Computed values

Compound & Space group & System & Theory & Mean distance from N to 3 C neighbours (for the defect's N) [Å] \\
\hline
C & Fd-3m & N on C's site next to a vacancy of C, charge +1, C3v symmetry & RPBE at r2SCAN's lattice & 1.484 \\